DFT results

Q: What does r2SCAN+rVV10 give for Hg3In2Se6 in R3, rhombohedral?
A: The volume is 28.8 Å³/atom.

Q: What does r2SCAN+rVV10 give for TlAgCdSe2 in P2/m, monoclinic?
A: The energy of formation is -0.44 eV/atom.